FeOsO4 (P21212)
functional: DFT-r2SCAN
mean atomic volume: 10 Å³ per atom

zavaritskite (bismuthyl fluoride)
functional: DFT-HSE06
computed minimum direct energy gap: 4.51 eV
measured: band gap 3.4 eV

MnCrF7 (#5)
functional: r²SCAN+U+rVV10
enthalpy of formation: -2.7 eV atom⁻¹

Zn3SnSe5 (#21)
functional: r²SCAN+rVV10
enthalpy of formation: -0.7 eV atom⁻¹